DFT results

Crystal, Space group, Method, Volume per atom [Å³ per atom]
LaMg6In2, "P4/mmm, #123", r²SCAN, 24.8